## Al2ZrO5 [Cmcm], +1% biaxial strain in the (001) plane, other dimensions held
r²SCAN results
mean distance to the nearest neighbour: 1.897 Å
shortest distance from O to its first shell of neighbours: 1.829 Å
longest distance from O to its first shell of neighbours: 2.253 Å